First-principles data

compound & symmetry & case & functional & remark & result \\
\hline
cubic HfC (hafnium monocarbide) & Fm-3m, No. 225 & vacancy-mediated Pt diffusion, occupying the C lattice site, associated with a missing C atom & r2SCAN meta-GGA & - & magnetic moment of Pt (in the lowest state) 0 μB; relaxation volume (in the lowest state) 17.4 Å³; shortest Pt-Hf distance (in the lowest state) 2.49 Å; shortest Pt-C distance (in the lowest state) 3.23 Å \\
amorphous In-Zn-O with In:Zn = 1:5 & - & Zn atom (bonded to 4 O; 3.97 Å from the defect) at an O vacancy holding one H (charge +1; as H on metal; the missing O was bonded to 4 Zn; nearest metals Zn at 1.9 Å, Zn at 1.9 Å, Zn at 2.1 Å, Zn at 2.6 Å and Zn at 3.2 Å) & HSE06 on r2SCAN geometries & such values missed their lab check; a learned potential made the glass & quadrupole coupling C_Q of ⁶⁷Zn 20.8 MHz \\
β-trisilicon tetranitride & - & C–Ti defect pair (C$_{Si}$–Ti$_{Si}$), μ$_{tot}$(q = +1) = 1 μB, μ$_{tot}$(q = 0) = 0 μB, q = 0 in a metastable atomic configuration & HSE06 hybrid DFT & such energies were too low in their lab check & vertical emission energy if radiative (electron capture at charge +1) 3.69 eV; vertical photoionization energy (electron release from charge 0) 5.51 eV; vertical emission energy if radiative (hole capture at charge 0) 0.26 eV; vertical photoionization energy (hole release from charge +1) 2.08 eV \\
bare non-crystalline Al$_2$O$_3$ & - & O atom (bonded to C) of intact adsorbed CO, adsorbate coverage of 0.90 per nm² & r2SCAN ΔSCF on r2SCAN+rVV10 geometries & one small patch, and a learned potential made the glass & initial-state part of the O 1s shift (relative to the substrate's own line) 4.24 eV \\
Ge at the Σ11 (332) symmetric tilt grain boundary about [1-10] in bcc Mo & - & solute on the Mo site 2.5 Å away from the interface plane, boundary area of 0.93 nm² per solute atom & r2SCAN meta-GGA & this method missed its lab check & segregation energy from a substitutional site in bulk Mo (negative if bound) -0.23 eV \\
splitting of adsorbed SiBrI$_3$ into adsorbed SiI$_3$ and one bromine adatom on the silicon-terminated (210) face of HfSi (axis lengths b < c < a) & - & - & RPBE//rev-vdW-DF2 & it probably has a faster way to split; a reactant or product has no intact minimum & energy of the transition state relative to the gas-phase reactant -1.22 eV \\
alpha-quartz SiO2 & P3221 & S on O's site next to Zr on Si's site, charge +3, C1 symmetry & RPBE at r2SCAN's lattice & - & bond length S-O (at the defect) 1.622 Å \\
surface reaction SiH$_2$Cl$_2$_ad → SiH$_2$Cl_ad + Cl_ad on Si-terminated TaSi$_2$(10-12) in the presence of 17.7 coadsorbed Ta per nm² & - & simulation cell of 1.53 nm² in the surface plane & harmonic transition-state theory on RPBE//rev-vdW-DF2 & the surface itself rearranges; an adsorbed state may be short-lived; it may split as it lands; the layer has a lower arrangement that the search missed; further bonds break past the saddle & log10 of the forward rate constant in s⁻¹ (200 °C) 12.6; log10 of the forward rate constant in s⁻¹ (300 °C) 12.6; log10 of the forward rate constant in s⁻¹ (400 °C) 12.6 \\